formula, symmetry, case, functional, "avg. 1NN radial relaxation around the defect (+ outward, − inward) [angstrom]", displacement d_max of the most displaced host atom [angstrom]
SnGe9Si6, R3m, "neutral Ge vacancy (site 2 of 9), 48-atom cell", r²SCAN, -0.612, 2.030